compound, symmetry, system, theory, remark, result
"aqueous conversion of [GeCl(OH)(H2O)2] (seesaw, singlet) to [GeCl(OH)] (bent, singlet)", -, reaction balanced with liquid water, LC-ωPBE-D3(BJ)/SMD//B3LYP-D4 with no outer waters, not checked against measurements, standard free energy change ΔG° at 25 °C -1.6 kJ mol⁻¹
gaseous Pt(MeCp)Me2(NH2), -, name: amidodimethyl(methylcyclopentadienyl)platinum, ωB97M-V//ωB97X-D3(BJ), -, "C 2p character of the excess-electron orbital in the rearranged anion 87 %; Pt 5d character of the excess-electron orbital in the rearranged anion 7 %; excess-electron orbital RMS radius, rearranged anion 2.0 Å"
reaction Mo(C6H6)2* → Mo(cyclo[CCHCHCHCHCH])(C6H6)* + H* on Si-terminated tetragonal MoSi2(112) precovered with 4.8 CH3 per nm², -, 1.65 nm² of surface per periodic cell, RPBE//rev-vdW-DF2, "the barrier may be too high, as the path starts above the reactants' lowest state; the barrier may be too low, as DFT didn't follow the whole path; DFT didn't follow the whole path", "apparent activation barrier, referenced to the gas-phase reactant 2.70 eV"
tantalum nitride TaN, Fm-3m, "self-supporting film (orientation (111), thickness 2.92 nm), 23-atomic-layer slab, Ta termination on both surfaces, 300 K, current ∥ [1-21]", RPBE on rescaled r2SCAN geometries, not checked against measurements, ballistic electrical conductance per unit width with a rigid -0.2 eV shift of the Fermi level 34.5 G₀/nm; ballistic electrical conductance per unit width with a rigid -0.1 eV shift of the Fermi level 33.8 G₀/nm; ballistic electrical conductance per unit width with a rigid +0.1 eV shift of the Fermi level 34.4 G₀/nm; ballistic electrical conductance per unit width with a rigid +0.2 eV shift of the Fermi level 37.3 G₀/nm
Fe 3-mer on Si(111) with a complete CH3 termination of one CH3 on every top Si atom, -, "most stable structure located, not reacted with the substrate", rev-vdW-DF2, the same calculation in r2SCAN+rVV10 missed its lab check; may include a change of the surface itself; an atom lies within the surface; the lowest form lies wholly beneath the top layer; the flat form isn't level, "−E_form per atom of the adsorbed cluster, relative to isolated adatoms (positive = stable) 0.26 eV; detachment energy of one atom to an isolated adatom 0.54 eV"
amorphous phase of In-Ga-Zn-O with 1:1:2 cation stoichiometry, -, "11 non-hydroxyl O atoms (those within 4 Å of the defect) at interstitial H (charge -1; as a hydroxyl; nearest metals Zn at 2.4 Å, In at 2.6 Å, In at 2.7 Å, Ga at 2.9 Å and Zn at 2.9 Å)", r2SCAN, "not checked against measurements; a learned potential made the glass; it may ionize in a larger cell; metals trap two of the electrons, and in HSE06 such forms are almost never as stable as charge +1; includes a lasting rearrangement of the glass; without the cell's charged background, about 0.2 eV higher per unit of positive charge", "mean O 1s ΔBE (initial state, same atoms, defective minus defect-free) 0.09 eV"
the gas-phase dissociative ionization e⁻ + Fe(chd)(CO)3 → Fe(chd)(CO)2⁺ + CO + 2 e⁻, -, "chd: 1,3-cyclohexadiene", ωB97M-V//ωB97X-D3(BJ), not checked against measurements; far from the other functionals; the double hybrid and the other functionals disagree, thermodynamic energy threshold E_thr at 0 K 7.83 eV
Zr–O bond cleavage in Zr(OH)3-OZr(OH)3 (a cluster model of ZrO2) by HF in aqueous solution, -, "no added explicit waters, c(etchant) = 1 mol dm⁻³, path starting with coordination of the new group to the metal", r2SCAN-D4/SMD//B3LYP-D4, "this method missed its lab check; includes the metal's uptake of water; the metal may hold too few waters; forms with a further bridge, which can be much lower, were left out", "product-complex free energy at 25 °C, referenced to the free reactants -27.6 kJ mol⁻¹"
a single Zr adatom at an A step (with a square microfacet) of Os(0001), -, -, transition-state theory on RPBE with r2SCAN+rVV10's prefactor, the same calculation in r2SCAN+rVV10 missed its lab check on barriers, on-terrace surface-diffusion hopping rate per path at 25 °C 1.6e+06 s⁻¹; on-terrace surface-diffusion hopping rate per path at 100 °C 2.9e+07 s⁻¹; on-terrace surface-diffusion hopping rate per path at 250 °C 7.5e+08 s⁻¹; on-terrace surface-diffusion hopping rate per path at 400 °C 4.6e+09 s⁻¹
diamond (C), -, "(Mg_C + Ge_C) complex, M_tot = 0 μ_B at q = 0, M_tot = 1 μ_B at q = -1", DD-r2SCAN, it has rearranged away from the named sites; such values missed their lab check, "reorganization energy in charge state 0, from the optimized geometry of charge state -1 1.50 eV; S (q = 0, from the q = -1 geometry) 20; effective vibrational energy ħΩ of the charge 0 state along the 0/-1 configuration coordinate 75 meV; reorganization energy in charge state -1, from the optimized geometry of charge state 0 0.66 eV; S (q = -1, from the q = 0 geometry) 9.7; effective vibrational energy ħΩ of the charge -1 state along the 0/-1 configuration coordinate 68 meV"
H/Ru(10-11), -, "hydrogen coverage of 1.5 nm⁻², most stable position", rev-vdW-DF2, -, height of H relative to the top atomic plane of the clean surface 0.92 Å; H–Ru NN distance 1.90 Å; H Bader charge -0.23 e
interstitial C at the Σ5 (310)[001] symmetric tilt grain boundary in fluorite CoSi2, -, areal solute density 1/0.89 nm⁻², r2SCAN, not checked against measurements; it's nearly two separate defects in one place, "segregation energy from its most stable form, which pushes one Co off its site into an interstice, in bulk CoSi2 (negative if bound) (most stable site) -1.33 eV"
Al, Fm-3m, "zinc atoms randomly occupying aluminum lattice sites, 12.0 defects per 100 lattice sites", r2SCAN on PBEsol geometries, -, "g(E_F), electronic density of states per atom at the Fermi level 0.33 states/(eV atom)"
amorphous In-Ga-Zn oxide (In:Ga:Zn = 2:1:1), -, "O atom (bonded to 1 In and 2 Ga; to 2 In and 2 Ga without the defect; 2.29 Å from the defect) at interstitial H (charge -1; as a hydroxyl; nearest metals In at 2.4 Å, Ga at 2.5 Å, In at 2.8 Å, In at 2.8 Å and In at 3.2 Å)", HSE06 on r2SCAN geometries, "such values missed their lab check; a learned potential made the glass; it may ionize in a larger cell; metals trap two of the electrons, and in HSE06 such forms are almost never as stable as charge +1; includes a lasting rearrangement of the glass; the sign means little, as η is near 1", C_Q(¹⁷O) -3.65 MHz
(110)-oriented germanium in which every top surface atom carries one H atom, -, "etch step (*Ge)(*GeH)2GeH + H2(g) → (*GeH)2GeH2 + *GeH (H2 breaking the Ge-Ge back bond), computational cell spanning 1.36 nm² in the surface plane", r2SCAN+rVV10, not checked against measurements, energy of adsorption before reaction (negative = favourable) -0.03 eV; energy of reaction (infinitely separated reactants to product) 0.61 eV
3C-SiC (F-43m) with In on 3.12% of the Si sites (1.5×10²¹ cm⁻³), -, "periodic array of neutral dopants, at the undoped r2SCAN lattice, no spin-orbit coupling", HSE06 on r2SCAN geometries, "not checked against measurements; unreliable, as the coarse k-mesh may polarize the carriers falsely; its carriers are neither clearly free nor bound", exchange splitting of the conduction band minimum (minority minus majority spin) 0.005 eV
gas-phase reaction between Sb(N(CH3)2)3 and AlH3 that forms SbH(N(CH3)2)2 and AlH2(N(CH3)2), -, -, transition-state theory with Eckart tunneling on r2SCAN-D4//ωB97X-D3(BJ), "not checked against measurements; in ωB97M-V at 300 °C it's limited by collisions, so only an upper bound; overstated, as the saddle lies below the reactants; the pair may be trapped as a complex", common logarithm of the high-pressure limiting rate coefficient in cm³ molecule⁻¹ s⁻¹ at 100 °C -9.4; common logarithm of the high-pressure limiting rate coefficient in cm³ molecule⁻¹ s⁻¹ at 200 °C -9.3; common logarithm of the high-pressure limiting rate coefficient in cm³ molecule⁻¹ s⁻¹ at 300 °C -9.3; common logarithm of the high-pressure limiting rate coefficient in cm³ molecule⁻¹ s⁻¹ at 400 °C -9.2
Sn at the coincidence interface of Cu(111) with two sheets of 2H-MoS2, -, "1 solute per 1.04 nm², 19:12 surface unit cell match, twist angle 6.6°, MoS2 strain -0.2% and -0.2%", r2SCAN+rVV10, "the same calculation in r2SCAN missed its lab check; an idealized interface, with no sites tried inside the MoS2; includes a transfer of charge that parted faces wouldn't have", "free-surface minus interface segregation energy per solute atom (Rice-Wang, negative = embrittling), with the solute on the MoS2 fracture surface 1.79 eV; solute-induced change in the work of separation per unit area, with the solute left on the MoS2 fracture surface 0.28 J m-2"
cassiterite (O2Sn), -, "(N_O + Al_Sn) complex, charge -1, spin 1/2, about C2v symmetry, nucleus: O with 3 Sn at 2.04 to 2.09 Å, 2.74 Å from the atom with the most spin", r2SCAN on HSE06 geometries, in a test radical the isotropic part was over 25% off the all-electron value, isotropic hyperfine parameter a for ¹⁷O 7.47 MHz; ¹⁷O anisotropic hfi parameter (A∥ − a)/2 -1.27 MHz
bare Rh(111), -, "ordered monolayer of the alcohol C10H5F17O (R-OH → RO* + ½ H2, R = 1H,1H,2H,2H-perfluorodecyl), 3.22 molecules per nm², 2 per cell", BEEF-vdW on rev-vdW-DF2 geometries, this kind of calculation missed its lab check; such changes were mostly too negative, Φ_coated − Φ_uncoated 0.07 eV
tantalum carbide TaC, Fm-3m, "vacancy-assisted Be migration, occupying the Ta lattice site, associated with a missing Ta atom", r2SCAN, this method missed its lab check; the lowest pair isn't fully relaxed, activation energy of diffusion at a fixed vacancy concentration 4.22 eV
shorted FeCAP made of (001)-oriented Pca21 Hf0.5Zr0.5O2 and Ti(0001) electrodes, -, "ordered alloy, 8 cation layers thick, Ti (hcp) strained to the film's in-plane lattice, single-domain state, abrupt interfaces, polarization zero at cubic fluorite", spin-polarized r2SCAN+rVV10 on geometries relaxed without spin, the same calculation in HSE06 missed its lab check; the film became distorted at an interface, Schottky barrier for electrons Φ_Bn (P away from the contact) 0.94 eV; Φ_n (P pointing toward the interface) 0.45 eV; E_F − E_V at the interface that the polarisation points away from 3.64 eV; E_F − E_V at the interface that the polarisation points towards 4.13 eV
polar Pca2_1 Hf0.5Zr0.5O2(001) slab between the Ti faces of two TiN(111) electrodes shorted together, -, "8 cation planes thick, ordered alloy, rock-salt TiN strained to fit the film, abrupt single-domain model, polarization counted from cubic fluorite, with Ta in place of all the outermost cations and 1/2 O added for each outermost cation at its top interface, polarized toward the top interface", PBEsol with a finer k-mesh on r2SCAN+rVV10 geometries, the same calculation in HSE06 missed its lab check, Schottky barrier for electrons Φ_Bn (P away from the contact) 0.75 eV; Φ_n (P pointing toward the interface) 0.98 eV; E_F − E_V at the interface that the polarisation points away from 3.29 eV; E_F − E_V at the interface that the polarisation points towards 3.06 eV
initially bare W(110) after adding 7.1 Cl per nm², -, "one impact of a neutral 25 eV Ar atom, incident along the normal, aimed at a point 0.1 Å from the highest atom, which is Cl, on a line that passes 0.08 Å from Cl 1.9 Å above the top and 1.30 Å from W 0.1 Å below the top, slab at 0 K", r2SCAN+rVV10 on r2SCAN geometries, "not checked against measurements; one trajectory, not a mean; too near zero to tell its sign", "net impact-induced energy change after slab relaxation, counting departed species at rest and taking the unimpacted slab plus free projectile as zero 0.11 eV"